At the LAK level, a (100) slab of Cd₂MgSSe₂ (Imm2) (slab thickness = 12.6 Å) shows an ionization potential of 6.34 eV.

At the HSE level, the (11-20) surface of VSnO2 (R-3m) (7.6 Å film) shows a net spin moment of 0.38 μB per atom.